Task: estimate the DFT (PBE) result for AlInPAs (Pm).
Answer: mixing enthalpy with respect to Pmn21 In2PAs and Pmn21 Al2PAs 14.33 meV/atom